Simulation summary

gaseous YHCl2, name: dichlorohydridoyttrium by ωB97X-D3(BJ) => distance between Y and H 1.972 Å, r(Y-Cl) (center to ligand) 2.440 Å, angle between two Y–Cl bonds 125 °, θ_Cl-Y-H 118 °